Simulation summary

| Crystal | System | Method | Shortest interfacial Mo–Zn bond, adsorbate Mo to surface Zn [Å] | Shortest interfacial Cl–Zn bond, adsorbate Cl to surface Zn [Å] | Maximum Mo–Cl bond distance in the adsorbate [Å] | Internal Mo-O bond length of the adsorbate [Å] |
|---|---|---|---|---|---|---|
| MoOCl₃ adsorbed on the Mo(110) surface precovered with 14.3 × 10^14 Zn atoms/cm² | periodic surface cell of 1.12 square nanometres | rev-vdW-DF2 | 2.63 | 2.42 | 2.48 | 1.67 |